Calculated properties

Task: estimate the PBE result for SmZn$_2$Ge$_2$ [I4/mmm, tetragonal].
Answer: formation energy -0.39 eV/atom

Q: What does r2SCAN give for Nb$_2$Mo$_2$O$_{11}$ [C2, monoclinic]?
A: The formation energy is -2.44 eV/atom.

Task: estimate the HSEsol result for SbI$_3$Cl$_6$ [Pmmn, orthorhombic].
Answer: formation energy -0.47 eV/atom

Q: What does r2SCAN give for Lu3SnN [Pm-3m]?
A: The formation energy is -1.12 eV/atom.

Task: estimate the PBEsol result for YPtGe [Imm2, orthorhombic].
Answer: formation energy -1.17 eV/atom

Task: estimate the r2SCAN result for TiVO$_3$ [R3c, rhombohedral].
Answer: formation energy -2.98 eV/atom

Task: estimate the r2SCAN+U result for double perovskite Ba$_2$MnMoO$_6$ [Fm$\bar{3}$m, cubic].
Answer: formation energy -2.66 eV/atom

Task: estimate the r2SCAN+U result for Ga$_2$V$_3$O$_8$ [C2/m, monoclinic].
Answer: formation energy -2.38 eV/atom

Task: estimate the r2SCAN+U result for MnCrGeO$_6$ [Pmn2$_1$, orthorhombic].
Answer: formation energy -1.93 eV/atom

Task: estimate the r2SCAN+rVV10 result for Lu2OsCl2 [R-3m].
Answer: formation energy -1.34 eV/atom

Task: estimate the r2SCAN result for YBi [Pm-3m].
Answer: formation energy -0.73 eV/atom
In the lab, YBi (NaCl type, Fm-3m) shows a formation enthalpy of -44 kcal/mol.

Task: estimate the r2SCAN result for Mn$_4$Au$_5$Sn$_4$ [P$\bar{4}$3m, cubic].
Answer: formation energy -0.18 eV/atom

Q: What does PBE give for La$_5$Pb$_3$ [P6$_3$/mcm, hexagonal] (NM calculation)?
A: The formation energy is -0.56 eV/atom.
When La5Pb3 (P63/mcm) is measured, the formation enthalpy is -575.7 kJ/mol (direct isoperibol calorimetry).

Task: estimate the r2SCAN result for BaSc$_2$F$_8$ [Fm$\bar{3}$m, cubic].
Answer: formation energy -4.05 eV/atom

Task: estimate the r2SCAN result for KCu$_2$GeTe$_4$ [I$\bar{4}$2m, tetragonal].
Answer: formation energy -0.24 eV/atom

Q: What does r2SCAN+rVV10 give for MnCrTe$_2$I [Pnma, orthorhombic]?
A: The formation energy is -0.56 eV/atom.

Q: What does r2SCAN+U+rVV10 give for CsMnCl$_4$ [P4/mbm, tetragonal]?
A: The formation energy is -1.60 eV/atom.

Task: estimate the r2SCAN+rVV10 result for Mg$_2$PbP$_2$ [P$\bar{3}$m1, trigonal].
Answer: formation energy -0.53 eV/atom

Task: estimate the r2SCAN result for LuPt$_2$Ge$_2$ [P4/nmm, tetragonal].
Answer: formation energy -0.83 eV/atom

Q: What does r2SCAN give for Mo$_5$GeB$_2$ [I4/mcm, tetragonal]?
A: The formation energy is -0.31 eV/atom.

Task: estimate the r2SCAN+U+rVV10 result for CrVF$_5$ [C2/c, monoclinic].
Answer: formation energy -2.96 eV/atom

Q: What does r2SCAN give for LiScCo4 [F-43m]?
A: The formation energy is -0.09 eV/atom.

Task: estimate the r2SCAN+rVV10 result for Na$_2$TiBr$_6$ [R$\bar{3}$, rhombohedral].
Answer: formation energy -1.53 eV/atom

Task: estimate the r2SCAN+U result for KNaFeO$_3$ [C2/c, monoclinic].
Answer: formation energy -1.65 eV/atom

Q: What does r2SCAN+U give for Cs$_4$Mn$_3$F$_{12}$ [P2/m, monoclinic]?
A: The formation energy is -2.94 eV/atom.

Task: estimate the r2SCAN+rVV10 result for ReO$_2$Cl$_2$ [C2/m, monoclinic].
Answer: formation energy -1.30 eV/atom

Q: What does r2SCAN+rVV10 give for SrAg$_2$SiS$_4$ [I$\bar{4}$2m, tetragonal]?
A: The formation energy is -1.02 eV/atom.

Q: What does r2SCAN give for LiMg$_2$Cu$_3$ [Cmmm, orthorhombic]?
A: The formation energy is 0.00 eV/atom.

Q: What does r2SCAN give for Sc$_3$NiC$_4$ [Immm, orthorhombic]?
A: The formation energy is -0.54 eV/atom.

Q: What does PBE give for Ni$_7$Cu [P$\bar{6}$m2, hexagonal]?
A: The formation energy is 0.04 eV/atom.

Q: What does HSE06 give for Ba$_3$La$_2$Sb$_2$Se$_3$ [R3m, rhombohedral]?
A: The formation energy is -1.91 eV/atom.

Task: estimate the r2SCAN+U+rVV10 result for hexagonal rubidium hexafluoromanganate(IV).
Answer: formation energy -2.95 eV/atom